DFT results

Si2Se (space group Cmcm) / r2SCAN+rVV10 / shear modulus: 27 GPa / Young's modulus: 67 GPa
MoCoB (space group Pnma) / r²SCAN / shear modulus: 195 GPa / Young's modulus: 489 GPa